First-principles data

MgSnP (C2/m, No. 12)
functional: r²SCAN+rVV10
real part of the dielectric function at 633 nm: 11
ε2 at 633 nm: 5.4

Ca2Ni4AsP3 (P-4m2, No. 115)
functional: r²SCAN
real part of the dielectric function at 633 nm: -5.1
ε2 at 633 nm: 10

ZrTi2PdN (P4/mmm, No. 123)
functional: r²SCAN
real part of the dielectric function at 633 nm: 2.1
ε2 at 633 nm: 16

AlZr4N2S (P-6m2, No. 187)
functional: r²SCAN
real part of the dielectric function at 633 nm: 0.77
ε2 at 633 nm: 18